Computed values

zircon-type hafnium orthosilicate, P interstitial migration, path: the lowest for long-range travel along one line, charge -1
functional: PBEsol
remark: not checked against measurements
migration barrier: 0.85 eV
migration volume (positive if pressure raises the barrier): -1.2 Å³
slope of the migration barrier with tensile biaxial strain in the (001) plane: -33 meV/%
slope of the migration barrier with tensile strain under uniaxial stress along [100] (minimum over orientations): -49 meV/%
slope of the migration barrier with tensile strain under uniaxial stress along [100] (maximum over orientations): 18 meV/%

diffusion of the Ti self-interstitial along the (101) twin boundary in C54 TiSi2, axes ordered a < b < c
functional: r2SCAN
remark: not checked against measurements; a path might leave an antisite behind; may depend on the cell's width
migration barrier (along [010]): 1.21 eV
migration barrier in the easiest direction minus the bulk's: -0.11 eV
migration barrier in the easiest direction minus the bulk's, plus the segregation energy: -0.07 eV

NiSi2 (Fm-3m), As migration by the vacancy mechanism, path: the lowest for long-range travel, on Si's site, paired with a vacancy of Si
functional: r2SCAN
remark: not checked against measurements
migration barrier: 1.47 eV
migration volume (positive if pressure raises the barrier): 3.1 Å³
slope of the migration barrier with tensile biaxial strain in the (001) plane (minimum over orientations): -52 meV/%
slope of the migration barrier with tensile biaxial strain in the (001) plane (maximum over orientations): 23 meV/%
slope of the migration barrier with tensile strain under uniaxial stress along [100] (minimum over orientations): -30 meV/%
slope of the migration barrier with tensile strain under uniaxial stress along [100] (maximum over orientations): 14 meV/%

zinc-blende ZnS (F-43m), F migration by the interstitial mechanism, path: the lowest for long-range travel, charge -1
functional: HSE06
remark: not checked against measurements
migration barrier: 1.32 eV
migration volume (positive if pressure raises the barrier): -2.1 Å³
slope of the migration barrier with tensile biaxial strain in the (001) plane (minimum over orientations): -22 meV/%
slope of the migration barrier with tensile biaxial strain in the (001) plane (maximum over orientations): 23 meV/%
slope of the migration barrier with tensile strain under uniaxial stress along [110] (minimum over orientations): -51 meV/%
slope of the migration barrier with tensile strain under uniaxial stress along [110] (maximum over orientations): 29 meV/%

NiAl (Pm-3m), W migration by the vacancy mechanism, on Ni's site, paired with a vacancy of Ni
functional: PBEsol on r2SCAN geometries
remark: not checked against measurements; an upper bound; activation energies built on it missed their lab check
migration barrier (in all three dimensions): 2.68 eV
top of the highest hop in which the guest moves (above the lowest guest-vacancy pair): 2.68 eV

germanium, H interstitial migration, path: the lowest for long-range travel, charge -1
functional: PBEsol
migration barrier: 0.44 eV

diffusion of the pair of substitutional S and a vacancy on Si sites along the (114)[1-10] symmetric tilt grain boundary in C11b WSi2
functional: RPBE
remark: not checked against measurements
migration barrier (along [1-10]): 1.77 eV
migration barrier (along [22-1]): 3.30 eV
migration barrier in the easiest direction minus the bulk's: 0.60 eV
migration barrier in the easiest direction minus the bulk's, plus the segregation energy: -1.93 eV

Cu (Fm-3m), Zr migration by the vacancy mechanism, path: the lowest for long-range travel, on Cu's site, paired with a vacancy of Cu
functional: r2SCAN
migration barrier: 0.87 eV

rutile GeO2 (P42/mnm), F migration by the vacancy mechanism, path: the lowest for long-range travel, on O's site, paired with a vacancy of O, charge +1
functional: HSE06
remark: not checked against measurements
migration barrier: 3.50 eV

Ta (Im-3m), Co migration by the interstitial mechanism
functional: RPBE on r2SCAN geometries
remark: not checked against measurements; activation energies built on it missed their lab check
migration barrier (in all three dimensions): 0.04 eV

ruthenium aluminide (Pm-3m), Sn diffusion by exchange with a vacancy, substituting for Al, as a complex with a vacant Al site
functional: RPBE on r2SCAN geometries
remark: not checked against measurements; a structure wasn't relaxed in its final electronic state; activation energies built on it missed their lab check
migration barrier (in all three dimensions): 3.06 eV
top of the highest hop in which the guest moves (above the lowest guest-vacancy pair): 2.99 eV

diffusion of the Si vacancy along the metastable form of the coincidence interface of C54 TiSi2(001) with N-terminated wurtzite AlN(000-1), surface meshes matched 4:9, azimuthal rotation 0.1°, epitaxial strains in AlN of 2.5% and 1.9%, Miller indices for a < b < c
functional: RPBE
remark: the same calculation in r2SCAN missed its lab check; an idealized interface; may depend on the cell's width; the clean interface may be only metastable
migration barrier (along [110]): 2.03 eV
migration barrier (in the plane, perpendicular to [110]): 2.03 eV
migration barrier in the easiest direction minus the bulk's: 1.62 eV
migration barrier in the easiest direction minus the bulk's, plus the segregation energy: -0.66 eV

AlTi2N (P6_3/mmc), Ru interstitial migration
functional: RPBE on r2SCAN geometries
remark: not checked against measurements
migration barrier (within the (001) plane): 0.37 eV
upper bound on the migration barrier (in all three dimensions): 6.84 eV
solution energy at the highest saddle (against bulk Ru): 1.91 eV

Si-site vacancy at the Pd/Si-terminated surface of the Fe2P-type Pd2Si(11-21) slab, terminating atoms displaced, lowest energy found at the periodicity of the truncated bulk
functional: RPBE
remark: the same calculation in r2SCAN missed its lab check on pure metals' adatoms; a lower path may exist; may depend on the cell's size; the crystal distorts easily, so it may depend on the cell
migration barrier (along [11-2]): 2.05 eV
activation energy of diffusion, formation plus migration (along [11-2], stoichiometric crystal at 300 °C): 2.74 eV

diffusion of the Si self-interstitial along the coincidence interface of tetragonal MoSi2(110) with Si-terminated 3C-SiC(111), coincidence-site match of 4:9 surface cells, θ = 0.1°, SiC strain -2%, -2.3%
functional: r2SCAN
remark: this method missed its lab check; an idealized interface
migration barrier (along [-111]): 0.89 eV
migration barrier (in the plane, perpendicular to [-111]): 0.89 eV
migration barrier in the easiest direction minus the bulk's: 0.47 eV
migration barrier in the easiest direction minus the bulk's, plus the segregation energy: -2.87 eV

nickel monosilicide (Pnma), vacant Si site (VSi)
functional: r2SCAN
remark: this method missed its lab check on diffusion in compounds
migration barrier (along a): 1.53 eV
activation energy of diffusion, formation plus migration (along a, stoichiometric crystal at 300 °C): 2.92 eV
migration barrier (along b): 0.98 eV
activation energy of diffusion, formation plus migration (along b, stoichiometric crystal at 300 °C): 2.37 eV
migration barrier (along c): 1.53 eV
activation energy of diffusion, formation plus migration (along c, stoichiometric crystal at 300 °C): 2.92 eV

titanium mononitride, diffusion of N-site C via N vacancies, path: the lowest for long-range travel
functional: RPBE
remark: not checked against measurements
migration barrier: 4.12 eV

diffusion of the Mo vacancy along the (103)[010] symmetric tilt grain boundary in C11b MoSi2
functional: r2SCAN
remark: not checked against measurements
migration barrier (along [010]): 4.33 eV
migration barrier (along [-301]): 7.32 eV
migration barrier in the easiest direction minus the bulk's: -1.58 eV
migration barrier in the easiest direction minus the bulk's, plus the segregation energy: -2.54 eV

LuAl3 (Pm-3m), interstitial Lu (Lu_i)
functional: RPBE
remark: the same calculation in r2SCAN missed its lab check on diffusion in compounds; its lowest form is Lu on Al's site plus Al interstitial; a lower path may exist
migration barrier: 0.65 eV
activation energy of diffusion, formation plus migration (stoichiometric crystal at 300 °C): 3.71 eV
migration barrier counted from the lowest metastable state on its path: 0.65 eV

HfZrO4 (Pc), As migration by the interstitial mechanism, an ordered alloy, path: the lowest for long-range travel along one line, charge -1
functional: HSE06
remark: not checked against measurements
migration barrier: 0.69 eV

zinc(II) oxide, Cr interstitial migration, path: the lowest for long-range travel within one plane, charge +3
functional: r2SCAN
remark: not checked against measurements
migration barrier: 1.35 eV
migration volume (positive if pressure raises the barrier): 6.9 Å³

cubic scandia, diffusion of Sc-site B via Sc vacancies, path: the lowest for long-range travel, charge -3
functional: HSE06
remark: not checked against measurements
migration barrier: 2.83 eV

α-aluminum oxide (R-3c), Ge interstitial migration, path: the lowest for long-range travel within one plane, charge 0
functional: PBEsol
remark: not checked against measurements
migration barrier: 1.98 eV
migration volume (positive if pressure raises the barrier): 5.8 Å³
slope of the migration barrier with tensile biaxial strain in the (001) plane: -146 meV/%
slope of the migration barrier with tensile strain under uniaxial stress along [100] (minimum over orientations): -142 meV/%
slope of the migration barrier with tensile strain under uniaxial stress along [100] (maximum over orientations): 76 meV/%

CaAl4 (I4/mmm), V_Al-V_Ca divacancy
functional: PBEsol
remark: the same calculation in r2SCAN missed its lab check on diffusion in compounds; a lower path may exist
migration barrier (in the basal plane): 2.02 eV
activation energy of diffusion, formation plus migration (in the basal plane, stoichiometric crystal at 300 °C): 3.00 eV
migration barrier counted from the lowest metastable state on its path (in the basal plane): 1.71 eV

Ni adatom on Al/Ni-terminated D513 Ni2Al3(11-20), ideal bulk termination
functional: RPBE
remark: the same calculation in r2SCAN missed its lab check on pure metals' adatoms; uses lower magnetic states in which it wasn't relaxed; this ideal face wouldn't be stable in equilibrium
migration barrier (along [001]): 2.11 eV
activation energy of diffusion, formation plus migration (along [001], stoichiometric crystal at 300 °C): 2.37 eV
migration barrier counted from the lowest metastable state on its path (along [001]): 0.14 eV
migration barrier (across [001]): 2.22 eV
activation energy of diffusion, formation plus migration (across [001], stoichiometric crystal at 300 °C): 2.48 eV

diffusion of the Sc vacancy along the coincidence interface of Al3Sc(111) with O-terminated α-quartz SiO2(0001), coincidence-site match of 3:4 surface cells, θ = 30°, SiO2 strain 1.7%, 1.7%
functional: RPBE
remark: the same calculation in r2SCAN missed its lab check; an idealized interface; a lower structure may exist
migration barrier (along [10-1]): 2.34 eV
migration barrier (along [-12-1]): 2.34 eV
migration barrier in the easiest direction minus the bulk's: -0.89 eV
migration barrier in the easiest direction minus the bulk's, plus the segregation energy: -2.15 eV

titanium diboride (P6/mmm), Ni diffusion by exchange with a vacancy, substituting for Ti, as a complex with a vacant Ti site
functional: RPBE on r2SCAN geometries
remark: not checked against measurements; an upper bound; activation energies built on it missed their lab check
migration barrier (within the (001) plane): 4.55 eV
upper bound on the migration barrier (in all three dimensions): 8.22 eV
top of the highest hop in which the guest moves (above the lowest guest-vacancy pair): 1.38 eV

AlTiN2 (I4_1/amd), Cu diffusion by exchange with a vacancy, ordered alloy, substitutional on the N site, paired with a N vacancy
functional: optB86b-vdW on r2SCAN geometries
remark: not checked against measurements; activation energies built on it missed their lab check
migration barrier (in all three dimensions): 3.43 eV
top of the highest hop in which the guest moves (above the lowest guest-vacancy pair): 1.67 eV

ZrN (Fm-3m), Si migration by the interstitial mechanism
functional: optB86b-vdW on r2SCAN geometries
remark: not checked against measurements; a lower path may be missing
migration barrier (in all three dimensions): 2.82 eV
solution energy at the highest saddle (against bulk Si): 9.94 eV
migration barrier as a true interstitial, never resting on a host atom's site: 1.36 eV

Si adatom on Si-terminated fluorite CoSi2(111), bulk-truncated surface, most stable termination
functional: r2SCAN
remark: this method missed its lab check on pure metals' adatoms; its lowest form is Si on Co's site plus Co adatom; this ideal face wouldn't be stable in equilibrium
migration barrier: 0.96 eV
migration barrier counted from the lowest metastable state on its path: 0.82 eV

AlTi2C (P6_3/mmc), Co interstitial migration
functional: HSE06 on r2SCAN geometries
remark: not checked against measurements; a hybrid on so coarse a k-mesh is unreliable in a metal
migration barrier (within the (001) plane): 0.57 eV

tungsten semicarbide (P-31m), Ni interstitial migration
functional: r2SCAN
remark: not checked against measurements
migration barrier (within the (001) plane): 2.21 eV
migration barrier (in all three dimensions): 2.41 eV
solution energy at the highest saddle (against bulk Ni): 4.58 eV